Calculated properties

Within GGA-PBEsol, orthorhombic Mn2Co3Al (space group Cmmm) is found to have an average DOS within approximately ±0.2 eV of the Fermi level of 0.440 states/eV per atom, a near-EF spin polarization of 89.56 % and a largest single-site spin moment (m_max) of 2.624 μ_B.

Within HSE, orthorhombic TiWP (space group Pmmn) is found to have an average DOS within approximately ±0.2 eV of the Fermi level of 0.457 states/eV per atom.

Within r²SCAN, tetragonal Mn4Pt3Ni (space group P4/mmm) is found to have an average DOS within approximately ±0.2 eV of the Fermi level of 0.245 states/eV per atom, a near-EF spin polarization of 0.57 % and a largest single-site spin moment (m_max) of 4.161 μ_B.

Within AM05, tetragonal WCo3Al2 (space group P4/mmm) (+1.5% (001) biaxial strain) is found to have an average DOS within approximately ±0.2 eV of the Fermi level of 0.511 states/eV per atom, a total energy per atom referenced to zero strain of 6.540 meV atom⁻¹ and a mean in-plane stress σ∥ (positive = tensile) of 5.938 GPa.